First-principles data

We ran r2SCAN+rVV10 on RuI2Br [Ama2] and found that its N(EF) is 0.45 per eV per atom.
When RhPdP [Pnma] is calculated with r2SCAN meta-GGA, the N(EF) is 0.18 per eV per atom.
When S3 Se3 Si1 Y8 [R-3m] is calculated with r2SCAN meta-GGA, the N(EF) is 0.38 per eV per atom.
When C1 Zr3 [Immm] is calculated with r2SCAN meta-GGA, the N(EF) is 0.79 per eV per atom.
When Mo5B2As [I4/mcm] is calculated with r2SCAN meta-GGA, the N(EF) is 0.63 per eV per atom.
We ran r2SCAN+rVV10 on Ag2ScSn3Te6 [C2/m] and found that its N(EF) is 0.25 per eV per atom.
When Ge1 Rh1 Ti1 [Ima2] is calculated with r2SCAN meta-GGA, the N(EF) is 0.66 per eV per atom.
We ran r2SCAN meta-GGA on Al4 Ga2 Sr3 [P-6m2] and found that its N(EF) is 0.35 per eV per atom.